Calculated properties

Compound & Space group & Case & Theory & V site-projected magnetic moment inside the PAW augmentation sphere, defect charge 0 [μB] & V site-projected magnetic moment inside the PAW augmentation sphere, defect charge -1 [μB] & V site-projected magnetic moment inside the PAW augmentation sphere, defect charge -2 [μB] \\
\hline
Al$_7$BN$_8$ & Cm & vanadium on the Al site, ordered-alloy cell, site 4b, N coordination number 4, mean interatomic distance to these N atoms 1.90 Å & r²SCAN & 1.78 & 2.14 & 1.86 \\